DFT results

Q: What does hybrid DFT (HSE06) give for Zn2AuInSe4 (No. 121)?
A: The computed band gap is 0.94 eV.